{"formula": "Si: the Si(001) surface with 1 As, 1 P, 1 Si and 2 H added, structure bbb250", "xc": "PBEsol", "E_rel (start = 0) [eV]": -1.53}